Simulation summary

According to DFT (PBEsol), the band of the O-H stretch of weakly hydrogen-bonded OH bonded to two Al (one mode per cell) at the reacting site after the step O-H* + O-HfCl3* → (O)2HfCl2* + HCl (earlier: HfCl4 binds at O-H and loses Cl as HCl) on hydroxyl-covered (0001) face of alpha-Al$_2$O$_3$ with 15.3 bridged OH groups/nm² (lateral cell size 1.4 nm²) (remark: such values missed their lab check in r2SCAN+rVV10; the product may have lower forms) has a harmonic wavenumber of 3396 cm-1. According to RPBE at r2SCAN's lattice, the F–H complex (F$_{\mathrm{i}}$–H$_{\mathrm{i}}$) in monoclinic hafnia [#14] (charge +1, C1 symmetry, local vibrational mode: the 2nd highest of 3, a bend or wag of H across its bond to O) has a harmonic wavenumber of 888 cm-1. According to r2SCAN+rVV10, a gain peak (mostly the Ge-H stretch of GeH bonded to Ge and two Si) in the infrared difference spectrum (after less before, reacting groups only, field normal to the surface, 20 cm-1 line width) of the step SbH3(g) → SbH2* + H* (at the two atoms of one dimer (bare Ge and bare Ge)) on Si (001) (2×1 phase, H-capped elsewhere) (lateral cell size 2.4 nm²) (remark: the product may have lower forms) has a harmonic wavenumber of 2061 cm-1. According to PBEsol at r2SCAN's lattice, the P–vacancy complex (PSi–VO) in low quartz (silica) (charge -1, C1 symmetry, local vibrational mode: the 2nd highest of 2, mostly of atoms other than the defect's P, in a phonon gap) (remark: its lab check passed, but had no case like this; may lie within the host's longitudinal optical band) has a harmonic wavenumber of 891 cm-1.